DFT results

compound & functional & result \\
\hline
Pt hopping along Si⁴⁺-O-Si⁴⁺ in amorphous SiO2, model A (across 4: Si-O-Si 124°) & PET-MAD (a learned potential) & energy change in the hop 0.582 eV; migration barrier 0.582 eV \\
P impurity occupying Si site 3 in layer 5 of an amorphous Ti$_{0.50}$(Si,Ge)0.50 contact to Si$_{0.5}$Ge$_{0.5}$ (1 Ge and 3 Si neighbors, wide sample 3) & r²SCAN (VASP, relaxed) & segregation energy from the bulk -0.686 eV; shift of the electron barrier -0.390 eV; volume added by the dopant -0.134 Å³ \\
S for Si in plane 1 (site 1, with 2 Ti, 2 Ge and 1 Si as neighbours) at a contact of amorphous Ti0.50(Si,Ge)0.50 on Si0.5Ge0.5, sample 10 & r²SCAN (VASP, relaxed) & segregation energy from the bulk -2.74 eV; shift of the electron barrier -0.0133 eV; volume added by the dopant -2.46 Å³ \\
Σ17(530) W GB (variant 2) with B_i in both voids 1 and 2 & PET-MAD (a learned potential) & segregation energy per defect -3.51 eV; boundary energy -1.27 J/m²; excess volume 0.542 Å \\
O2 on a monolayer of Cu on Ru(0001), with oxygen at 3/8 ML, away from the pair & PET-MAD (a learned potential) & O2 dissociation barrier 0.00 eV; O2 dissociative adsorption energy -2.60 eV \\
O hopping along O-Si⁴⁺-CH2(for O) in amorphous SiO2, model A (around 79: Si-O-Si 137° and 138°) & hybrid DFT (HSE06) & energy change in the hop -3.75 eV; migration barrier 1.81 eV \\
Sn for Si in plane 5 (site 1, with 1 Ge and 3 Si as neighbours) at a contact of amorphous Ti0.50(Si,Ge)0.50 on Si0.5Ge0.5, wide sample 2 & PET-MAD (a learned potential, unrelaxed) & segregation energy from the bulk -0.0884 eV \\
Sn_Si in the film at the a-Ti$_{0.62}$Si$_{0.38}$/Si interface (sample 2, site 4, neighbors: 6 Ti, 2 Si) & PET-MAD (a learned potential, unrelaxed) & segregation energy from the bulk 0.579 eV \\
Pb migration along O-Ge-O (Ge substituting for Si⁴⁺) at the Si(110)/SiO$_{2}$ interface (model D, around site 28, Si-O-Si angles 158° and 135°) & HSE06 (VASP, on relaxed structures) & formation energy relative to the atom in crystalline Si 0.743 eV; migration barrier 0.912 eV \\
As_Si on the film side of the a-Ti$_{0.50}$(Si,Ge)0.50/Si$_{0.5}$Ge$_{0.5}$ contact (wide sample 6, site 6, neighbors: 2 Ti + 2 Ge + 1 Si) & r²SCAN (VASP, relaxed) & segregation energy from the bulk -1.29 eV; shift of the electron barrier -0.016 eV; volume added by the dopant 3.70 Å³ \\
O diffusion via the Si³⁺-CH$_{2}$-Ge path, with CH$_{2}$ on the O site and Ge on the Si⁴⁺ site, at the Si(001)/SiO$_{2}$ interface (model A, across site 12, ∠Si-O-Si = 140°) & PET-MAD (a learned potential) & energy change in the hop 0.995 eV; migration barrier 3.41 eV \\
B-doped a-Ti$_{0.33}$(Si,Ge)0.67/Si$_{0.5}$Ge$_{0.5}$ contact (sample 2, dopant on Ge site 3 in plane 1, next to 1 Ti, 2 Ge and 1 Si) & a tunnelling model on r²SCAN (our DFT code, on VASP's structure) & log10 of the contact resistivity in Ω cm² -9.05 \\
Σ3(112) grain boundary in Cu with O at interstitial site 1 & PET-MAD (a learned potential) & segregation energy per defect -0.815 eV; boundary energy -0.179 J/m²; excess volume 0.556 Å \\
(11$\bar{2}$3) GB in Ru (configuration 2) with interstitial S at site 1 & r²SCAN (our DFT code, relaxing) & segregation energy per defect -2.98 eV; excess volume 0.588 Å; specific resistance 0.7461 fΩ m² \\
pathway for CF(OCH$_{3}$) insertion into the H$_{3}$Si-AsH$_{2}$ bond & CCSD(T) at the basis limit & binding energy of the complex 9.20 kJ/mol; insertion barrier 49.09 kJ/mol; reaction energy -127.17 kJ/mol \\
S migration along the Si²⁺–O–Si³⁺ bridge at the Si(110)/SiO$_{2}$ interface (model C, across site 28, Si–O–Si angle 144°) under a strain of -0.1% & PET-MAD (a learned potential) & energy change in the hop 0.500 eV; migration barrier 1.13 eV \\
a Σ13(510) grain boundary in Co with its roomy atom taken out and its tight atom taken out & PET-MAD (a learned potential) & segregation energy per defect -1.03 eV; boundary energy 2.25 J/m²; excess volume 0.417 Å \\
S-doped Cu Σ17(530) grain boundary (structure II, open substitutional site) & LDA (CP2K, unrelaxed, minimal basis) & specific resistance 0.4695 fΩ m² \\
O/Nb(110) at +5% strain & PET-MAD (a learned potential) & O adsorption energy at 1/4 ML -6.04 eV; O adsorption energy from 1/4 to 1/2 ML -5.86 eV; O adsorption energy from 1/2 to 1 ML -5.30 eV; upright O vibration at 1/4 ML 463 cm⁻¹ \\
arsenic dopant replacing silicon at site 1 of atomic plane 4 (coordinated by 4 Si) at the interface between silicon and amorphous Mo$_{0.33}$Si$_{0.67}$, sample 1 & r²SCAN (VASP, relaxed) & segregation energy from the bulk -0.375 eV; shift of the electron barrier -0.616 eV; volume added by the dopant 3.47 Å³ \\
C jump between two O neighbors of Si⁴⁺ in Si(110)/SiO$_{2}$ interface model A (site 4, Si-O-Si bond angles of 128° and 177°) & PET-MAD (a learned potential) & formation energy relative to the atom in crystalline Si 4.11 eV; energy change in the hop 0.280 eV \\
Σ5(310) Ir GB interstitially co-doped with B at position 1 and C at position 2 & PET-MAD (a learned potential) & segregation energy per defect -1.50 eV; boundary energy -0.512 J/m²; excess volume 0.700 Å \\
C-doped Cu Σ17(530) grain boundary (interstitial site 2 + open substitutional site) & DFT (r2SCAN) & segregation energy per defect -0.949 eV; boundary energy 0.124 J/m²; excess volume 0.743 Å; specific resistance 0.5701 fΩ m² \\
monolayer Ir/Ag(111) surface with adsorbed oxygen & BEEF-vdW (Quantum ESPRESSO) & O adsorption energy at 1/4 ML -3.13 eV; O adsorption energy from 1/4 to 1/2 ML -1.90 eV; O adsorption energy from 1/2 to 1 ML -1.37 eV; change in work function at 1/4 ML -0.33 eV; upright O vibration at 1/4 ML 270 cm⁻¹ \\